{"compound": "rhodium metal", "system": "W_Rh", "method": "DFT-PBEsol", "remark": "this method missed its lab check", "change in defect formation energy at -1.5% volumetric strain under hydrostatic deformation [meV]": 56, "change in defect formation energy at +1.5% volumetric strain under hydrostatic deformation [meV]": -52, "strain-induced change in formation energy, (111) biaxial strain of -2% [meV]": 119, "strain-induced change in formation energy, (111) biaxial strain of +2% [meV]": -94, "ΔE^f (σ ∥ [100], ε = -1%) [meV]": 14, "ΔE^f (σ ∥ [100], ε = +1%) [meV]": -14}
{"compound": "4H-silicon carbide", "space_group": "P63mc", "system": "Rh_i, minimum-energy configuration at every charge state", "method": "hybrid DFT (HSE06)", "remark": "not checked against measurements", "ΔE^f (q = 0, hydrostatic, ΔV/V0 = -1.5%) [meV]": 393, "ΔE^f (q = 0, hydrostatic, ΔV/V0 = +1.5%) [meV]": -378, "change in defect formation energy at -2% biaxial strain in the (001) plane for charge state 0 [meV]": 1024, "change in defect formation energy at +2% biaxial strain in the (001) plane for charge state 0 [meV]": -976, "formation enthalpy change of the defect in charge state 0 with uniaxial loading along [100] to -1% strain, preferred orientation [meV]": 154, "formation enthalpy change of the defect in charge state 0 with uniaxial loading along [100] to +1% strain, preferred orientation [meV]": -220}
{"compound": "rutile germania", "system": "Ni_Ge, minimum-energy configuration at every charge state", "method": "hybrid DFT (HSE06)", "remark": "the supercell may bias an open shell's anisotropy; not checked against measurements", "ΔE^f (q = -1, EF = Ev, hydrostatic, ΔV/V0 = -1.5%) [meV]": 55, "ΔE^f (q = -1, EF = Ev, hydrostatic, ΔV/V0 = +1.5%) [meV]": -56, "formation energy at -2% (001) biaxial strain relative to the unstrained crystal, charge state -1, Fermi level at the valence band maximum [meV]": 190, "formation energy at +2% (001) biaxial strain relative to the unstrained crystal, charge state -1, Fermi level at the valence band maximum [meV]": -161, "formation energy change ΔE_form at the VBM for defect charge -1 (uniaxial stress ∥ [100], -1% strain) [meV]": 29, "formation energy change ΔE_form at the VBM for defect charge -1 (uniaxial stress ∥ [100], +1% strain) [meV]": -20}
{"compound": "α-aluminum oxide", "space_group": "R-3c", "system": "N_O–N_O pair, minimum-energy configuration at every charge state", "method": "hybrid DFT (HSE06)", "remark": "not checked against measurements", "ΔE^f (q = 0, hydrostatic, ΔV/V0 = -1.5%) [meV]": 92, "ΔE^f (q = 0, hydrostatic, ΔV/V0 = +1.5%) [meV]": -94, "change in defect formation energy at -2% biaxial strain in the (001) plane for charge state 0 [meV]": 346, "change in defect formation energy at +2% biaxial strain in the (001) plane for charge state 0 [meV]": -339, "formation enthalpy change of the defect in charge state 0 with uniaxial loading along [100] to -1% strain, preferred orientation [meV]": 20, "formation enthalpy change of the defect in charge state 0 with uniaxial loading along [100] to +1% strain, preferred orientation [meV]": -87}
{"compound": "carbon", "space_group": "Fd-3m", "system": "O_i, minimum-energy configuration at every charge state", "method": "hybrid DFT (HSE06)", "ΔE^f (q = 0, hydrostatic, ΔV/V0 = -1.5%) [meV]": 429, "ΔE^f (q = 0, hydrostatic, ΔV/V0 = +1.5%) [meV]": -418, "change in defect formation energy at -2% biaxial strain in the (001) plane, most favorable orientation, charge state 0 [meV]": 1025, "change in defect formation energy at +2% biaxial strain in the (001) plane, most favorable orientation, charge state 0 [meV]": -965, "formation enthalpy change of the defect in charge state 0 with uniaxial loading along [110] to -1% strain, preferred orientation [meV]": 39, "formation enthalpy change of the defect in charge state 0 with uniaxial loading along [110] to +1% strain, preferred orientation [meV]": -445}
{"compound": "monoclinic hafnia", "space_group": "P21/c", "system": "N_O–Cu_i pair, minimum-energy configuration at every charge state", "method": "hybrid DFT (HSE06)", "remark": "not checked against measurements", "ΔE^f (q = 0, hydrostatic, ΔV/V0 = -1.5%) [meV]": 151, "ΔE^f (q = 0, hydrostatic, ΔV/V0 = +1.5%) [meV]": -141, "change in defect formation energy at -2% biaxial strain in the (001) plane for charge state 0 [meV]": 289, "change in defect formation energy at +2% biaxial strain in the (001) plane for charge state 0 [meV]": -254, "formation energy change ΔE_form of the defect in charge state 0 (uniaxial stress ∥ [100], -1% strain) [meV]": 53, "formation energy change ΔE_form of the defect in charge state 0 (uniaxial stress ∥ [100], +1% strain) [meV]": -48}
{"compound": "alpha-quartz SiO2", "space_group": "P3221", "system": "Mg on Si's site next to a vacancy of O, in its lowest form at each charge", "method": "hybrid DFT (HSE06)", "remark": "the supercell may bias an open shell's anisotropy; not checked against measurements", "ΔE^f (q = -1, EF = Ev, hydrostatic, ΔV/V0 = -1.5%) [meV]": 56, "ΔE^f (q = -1, EF = Ev, hydrostatic, ΔV/V0 = +1.5%) [meV]": -60, "formation energy at -2% (001) biaxial strain relative to the unstrained crystal, charge state -1, Fermi level at the valence band maximum [meV]": 169, "formation energy at +2% (001) biaxial strain relative to the unstrained crystal, charge state -1, Fermi level at the valence band maximum [meV]": -213, "ΔE_form (-1% strain, uniaxial stress ∥ [100], q = -1, EF at VBM, most stable orientation) [meV]": 5, "ΔE_form (+1% strain, uniaxial stress ∥ [100], q = -1, EF at VBM, most stable orientation) [meV]": -84}
{"compound": "platinum", "system": "Co_Pt", "method": "DFT-PBEsol", "remark": "this method missed its lab check", "change in defect formation energy at -1.5% volumetric strain under hydrostatic deformation [meV]": -98, "change in defect formation energy at +1.5% volumetric strain under hydrostatic deformation [meV]": 89, "strain-induced change in formation energy, (111) biaxial strain of -2% [meV]": -90, "strain-induced change in formation energy, (111) biaxial strain of +2% [meV]": 108, "ΔE^f (σ ∥ [100], ε = -1%) [meV]": -11, "ΔE^f (σ ∥ [100], ε = +1%) [meV]": 11}